| compound | system | method | remark | result |
|---|---|---|---|---|
| gaseous [NbEt5]2 | - | PBE0-D3(BJ) | - | r_min(Nb–C), centre to ligand 2.163 angstrom; r_max(Nb–C), central atom to ligand 2.210 angstrom; intrinsic atomic orbital partial charge on the central niobium 1.30 e; Bader charge of the central Nb atom 2.05 e; distance between the two central atoms 5.810 angstrom |
| C on O's site in a stack of amorphous HfO2 and amorphous SiO2 between TiN(001) electrodes with 1.7 more O per nm² | 2.1 Å from the electrode's outermost atomic layer at interface 1 with the amorphous HfO₂, bonded to 2 Hf plus 1 Ti, 8.6×10¹³ cm⁻² | GGA-PBEsol | one site in one model | change in the electrode's Bader electron count caused by the defect -0.54; q_B(C), the net Bader charge -1.52 e |